Simulation summary

## Si DB backed by three O atoms near the Si(110)/SiO₂ interface, 4.3 Å into the amorphous SiO2 from interface 2, total charge 0, reaction: Si-H + HF → Si-F + H2
r²SCAN + harmonic transition-state theory results
remark: one path at one site in one model; the reactants have a lower arrangement; only H's modes are counted; no tunnelling; not checked against measurements
KIE (kH/kD) of the forward reaction at 125 °C: 3.6
KIE (kH/kD) of the forward reaction at 400 °C: 2.4